gaseous Co(C5H5)2 (from the crystal with space group P21/c, 2 formula units per primitive cell, hypothetical packing copied from the Fe analogue) was studied in r2SCAN on an unrelaxed geometry taken from a crystal, where its energy of the S = 3/2 state relative to the S = 1/2 state equals 149 kJ/mol and its energy of the S = 5/2 state relative to the S = 1/2 state equals 627 kJ/mol.

Within r2SCAN on an unrelaxed geometry taken from a crystal, gaseous Cu(C7H10F6NO)2 (C7H10F6NO has SMILES CNC(C)CC([O-])(C(F)(F)F)C(F)(F)F) (from the crystal with space group P2/c, 2 formula units per primitive cell) is found to have an energy of the S = 3/2 state relative to the S = 1/2 state of 490 kJ/mol.

gaseous Os(acac)3 (from the crystal with space group P21/c, 4 formula units per primitive cell, hypothetical packing copied from the Ru analogue, an ordered model of a disordered crystal) was studied in r2SCAN on geometries relaxed in each spin, where its energy of the S = 3/2 state relative to the S = 1/2 state equals 152 kJ/mol.